{"compound": "zirconium ditelluride", "system": "atomically thin sheet", "method": "PBEsol", "EA [eV]": 5.23}
{"compound": "Mg2Zn3O5", "space_group": "No. 160", "method": "MACE-MPA-0 (machine-learned potential)", "volume [Å3/atom]": 12.3}